Calculated properties

Formula  System  Method  Remark  Binding energy Eb referenced to an isolated S atom, positive for a bound state, for the Fermi level at the valence band maximum of amorphous InGaZn4O7 [eV]  Binding energy with respect to atomic S (positive = exothermic binding) at EF = EV + Eg/2 of amorphous InGaZn4O7 [eV]
V_O–S complex near the a-HfO2/a-InGaZn4O7 interface  in the amorphous HfO2, 0.2 Å away from interface 1  DFT-r2SCAN  one site in one model; the defect moves or rebonds away from this site; a lower structure may be missing; the passivant doesn't stay bonded at the defect; includes a wider rearrangement of the stack; an unsure charge correction; its depth differs with its charge; not checked against measurements  6.66  4.02